## alpha-Si3N4 (P31c), +1% biaxial strain in the (0001) plane
GFN1-xTB (tight binding) results
ΔE vs. the undeformed cell: 2.474 meV per atom
average in-plane stress (σ_xx + σ_yy)/2 (tensile > 0): 3.489 GPa

## MgHgZnS3 (P3m1), -2.4% equibiaxial strain in (0001)
LDA results
ΔE vs. the undeformed cell: 8.968 meV per atom
average in-plane stress (σ_xx + σ_yy)/2 (tensile > 0): -2.689 GPa

## δ3-MoN, uniaxial ε_[0001] = +2%, ε_⊥ = 0
PBE results
remark: doubtful
ΔE vs. the undeformed cell: 8.559 meV per atom

## CdZnO2 (Cm), +1.5% (001) biaxial strain, out-of-plane dimension fixed
PBE results
remark: doubtful
ΔE vs. the undeformed cell: 4.067 meV per atom

## BaPbTi2O6 (I4mm), +2% equibiaxial strain in (110)
SevenNet-0 (machine-learned potential) results
ΔE vs. the undeformed cell: 3.227 meV per atom
average in-plane stress (σ_xx + σ_yy)/2 (tensile > 0): 1.724 GPa

## InVO4 (I41/a), uniaxial ε_[110] = +1.5%, ε_⊥ = 0
MACE-MPA-0 (machine-learned potential) results
ΔE vs. the undeformed cell: 1.675 meV per atom
applied uniaxial stress (σ > 0 for tension): 3.076 GPa

## BaPbSn2O6 (P4/mmm), -0.5% axial strain in the [001] direction
r2SCAN results
ΔE vs. the undeformed cell: 0.356 meV per atom
applied uniaxial stress (σ > 0 for tension): -1.294 GPa

## Pb2SSe (P4/mmm), +2.4% equibiaxial strain in (110)
LDA results
ΔE vs. the undeformed cell: 14.21 meV per atom
average in-plane stress (σ_xx + σ_yy)/2 (tensile > 0): 3.461 GPa

## YScInN3 (I4mm), -3% (100) biaxial strain, out-of-plane dimension fixed
MACE-MPA-0 (machine-learned potential) results
ΔE vs. the undeformed cell: 29.75 meV per atom
average in-plane stress (σ_xx + σ_yy)/2 (tensile > 0): -13.06 GPa

## Ge3Si3N8 (P-6), +1% biaxial strain in the (0001) plane
SevenNet-l3i5 (machine-learned potential) results
ΔE vs. the undeformed cell: 3.124 meV per atom
average in-plane stress (σ_xx + σ_yy)/2 (tensile > 0): 4.227 GPa

## CsAuAgCl3 (Ama2), +3.6% (001) biaxial strain, out-of-plane dimension fixed
MACE-MPA-0 (machine-learned potential) results
ΔE vs. the undeformed cell: 4.636 meV per atom
average in-plane stress (σ_xx + σ_yy)/2 (tensile > 0): 0.523 GPa

## Hg6S2SeTe3 (Cm), +1% equibiaxial strain in (001)
MACE-MPA-0+D3(BJ) (machine-learned potential) results
ΔE vs. the undeformed cell: 0.781 meV per atom
average in-plane stress (σ_xx + σ_yy)/2 (tensile > 0): 0.409 GPa

## Pb4SnS4Se (R3m), -0.8% equibiaxial strain in (11-20)
PBE results
ΔE vs. the undeformed cell: 1.136 meV per atom
average in-plane stress (σ_xx + σ_yy)/2 (tensile > 0): -0.802 GPa

## Sn2Si3 (Imm2), +0.5% equibiaxial strain in (100)
MACE-MPA-0 (machine-learned potential) results
ΔE vs. the undeformed cell: 0.437 meV per atom
average in-plane stress (σ_xx + σ_yy)/2 (tensile > 0): 0.544 GPa

## CuAu-ordered Ga2PAs, -1% equibiaxial strain in (001)
PBEsol results
ΔE vs. the undeformed cell: 1.859 meV per atom
average in-plane stress (σ_xx + σ_yy)/2 (tensile > 0): -1.327 GPa

## SnGeSiSe6 (P2), +0.8% equibiaxial strain in (100)
PBEsol results
ΔE vs. the undeformed cell: 0.451 meV per atom
average in-plane stress (σ_xx + σ_yy)/2 (tensile > 0): 0.269 GPa